Calculated properties

Calculations on interstitial O near the interface of amorphous Al2O3 on amorphous InGaZnO4 (2.3 Å into the amorphous InGaZnO4 from interface 1, bonded to 2 O at charge +2, bonded to 2 Ga + 1 Zn at charge -2) with HSE (remark: one site in one model; the defect moves or rebonds away from this site; this method missed its lab check) yield an isotropic O-17 hyperfine coupling of the atom with the most spin (charge state -1) of -99.0 MHz.
With HSE, we obtain for interstitial O near the interface of amorphous HfO2 on amorphous SiO2 (0.7 Å into the amorphous SiO2 from interface 2, bonded to 1 Hf + 1 Si at charge 0, bonded to 2 Hf + 1 Si at charge -2) (remark: one site in one model; its depth differs with its charge; this method missed its lab check) an isotropic O-17 hyperfine coupling of the atom with the most spin (charge state -1) of -55.2 MHz.
With HSE, we obtain for an In vacancy with added H near the interface of amorphous HfO2 on amorphous In2O3 (3.0 Å into the amorphous In2O3 from interface 1) (remark: one site in one model; this method missed its lab check) an isotropic O-17 hyperfine coupling of the atom with the most spin (charge state +1) of -50.5 MHz.
Calculations on interstitial oxygen near the interface between amorphous Al2O3 and the underlying amorphous InGaZn4O7 (host a-Al2O3, depth from interface 2: 5.4 Å, bonded neighbors: 1 O at q = +2, 4 Al at q = -2) with HSE (remark: one site in one model; this method missed its lab check) yield an isotropic O-17 hyperfine coupling of the atom with the most spin (charge state +1) of -46.5 MHz.
With HSE, we obtain for interstitial oxygen near the interface between amorphous HfO2 and the underlying amorphous In3GaZn2O8 (0.4 Å into the amorphous In3GaZn2O8 from interface 1, bonded to 1 Hf + 1 O + 2 Zn at charge 0, bonded to 2 In + 2 Zn at charge -2) (remark: one site in one model; this method missed its lab check) an isotropic O-17 hyperfine coupling of the atom with the most spin (charge state -1) of -42.4 MHz.
With HSE, we obtain for interstitial oxygen near the interface between amorphous Al2O3 and the underlying amorphous InGa3Zn2O8 (host a-InGa3Zn2O8, depth from interface 2: 1.6 Å, bonded neighbors: 1 O at q = +2, 2 Ga and 1 Zn at q = -2) (remark: one site in one model; this method missed its lab check) an isotropic O-17 hyperfine coupling of the atom with the most spin (charge state +2) of -39.5 MHz.
With HSE, we obtain for interstitial O near the interface of SiO2 on Si(001) under 1.5% biaxial compression (6.0 Å from interface 1 in a-SiO2, bonded to 2 Si for q = 0 and to 2 Si for q = -2) (remark: one site in one model; this method missed its lab check) an isotropic O-17 hyperfine coupling of the atom with the most spin (charge state -1) of -43.9 MHz.
Calculations on an In vacancy with added H near the interface of amorphous Al2O3 on bixbyite In2O3(001) (3.7 Å into the bixbyite In2O3 from interface 1) with HSE (remark: one site in one model; this method missed its lab check) yield an isotropic O-17 hyperfine coupling of the atom with the most spin (charge state -1) of -50.8 MHz.
Calculations on interstitial oxygen near the interface between amorphous SiO2 and the underlying amorphous InGaZnO4 (1.7 Å into the amorphous InGaZnO4 from interface 2, bonded to 1 O at charge +2, bonded to 1 Ga + 1 In + 1 Zn at charge -2) with HSE (remark: one site in one model; this method missed its lab check) yield an isotropic O-17 hyperfine coupling of the atom with the most spin (charge state -1) of -39.3 MHz.
With HSE, we obtain for V_O with 2 added F near the a-HfO2/a-InGaZnO4 interface (0.0 Å from interface 1 on the amorphous HfO2 side) (remark: one site in one model; this method missed its lab check) an isotropic O-17 hyperfine coupling of the atom with the most spin (charge state +1) of -59.4 MHz.
With HSE, we obtain for a Ga vacancy with added 3 H near the interface of amorphous HfO2 on amorphous InGa3Zn2O8 (3.0 Å into the amorphous InGa3Zn2O8 from interface 1) (remark: one site in one model; this method missed its lab check) an isotropic O-17 hyperfine coupling of the atom with the most spin (charge state +3) of -50.2 MHz.
With HSE, we obtain for interstitial H near the Al2O3/Al0.25Ga0.75N(0001) interface (Ga-face (0001) Al0.25Ga0.75N/amorphous Al2O3 interface 1, 3.8 Å on the a-Al2O3 side, bonded to 1 O in charge state +1, to 2 Al in charge state -1) (remark: one site in one model; this method missed its lab check) an isotropic O-17 hyperfine coupling of the atom with the most spin (charge state 0) of -130.9 MHz.